DFT results

[r²SCAN] missing N atom with added O near the SiO2/Si3N4 interface, 0.7 Å into the amorphous Si3N4 from interface 1 (remark: one site in one model; the glass itself may hold the carrier; the same calculation in HSE06 missed its lab check): (+1/-1) charge transition level above the a-Si3N4 VBM = 2.60 eV